Computed values

According to PBEsol, tetragonal SrIr2SiP [I4mm, No. 107] has an ωln of 20.0 meV and a λ⟨ω²⟩ of 225 meV².
According to PBEsol, tetragonal BaAgSn3 [I4mm, No. 107] has an ωln of 8.1 meV and a λ⟨ω²⟩ of 35 meV².
According to PBEsol, ScZr3N4 [Pm-3m] has an ωln of 36.6 meV, a clean-limit London penetration depth of 31 nm, a superconducting coherence length in the clean limit of 287 nm, a relative width of the superconducting gap distribution on the Fermi surface of 54 % and a λ⟨ω²⟩ of 1015 meV².
According to PBEsol, cubic PdBiSb [P2_13, No. 198] has an ωln of 8.4 meV, a clean-limit London penetration depth of 71 nm, a superconducting coherence length in the clean limit of 4813 nm and a λ⟨ω²⟩ of 52 meV².
At the PBEsol level, cubic LiPdBi [F-43m, No. 216] shows an ωln of 7.8 meV, a clean-limit London penetration depth of 37 nm, a superconducting coherence length in the clean limit of 896 nm and a λ⟨ω²⟩ of 103 meV².
According to r2SCAN, MoBeGa2 [I4/mmm] has an ωln of 34.0 meV and a λ⟨ω²⟩ (r2SCAN) of 86 meV².
According to PBEsol, HfH [P42/mmc] has an ωln of 12.6 meV and a λ⟨ω²⟩ of 290 meV².
According to PBEsol, rhombohedral La2SeI [R-3m, No. 166] has an ωln of 7.4 meV, a clean-limit London penetration depth of 58 nm, a superconducting coherence length in the clean limit of 490 nm, a relative width of the superconducting gap distribution on the Fermi surface of 80 % and a λ⟨ω²⟩ of 56 meV².